Computed values

- Nb2Mn, (0001) thin film, about 11 Å thick ({111} on the underlying cubic axes), with Ta for the outermost Nb: DFT-PBEsol electronic DOS in a window of about ±0.2 eV centered on the Fermi energy 1.011 states/eV per atom
- Zr6CN5 (100) [C2/m], 14.5 Å film: PW91 electronic DOS in a window of about ±0.2 eV centered on the Fermi energy 0.350 states/eV per atom
- monoclinic cobalt monogermanide (110), 3.6 Å film: RPBE electronic DOS in a window of about ±0.2 eV centered on the Fermi energy 0.934 states/eV per atom
- SnGe4Si [P3m1]: DFT-PBEsol (remark: doubtful) electronic DOS in a window of about ±0.2 eV centered on the Fermi energy 0.051 states/eV per atom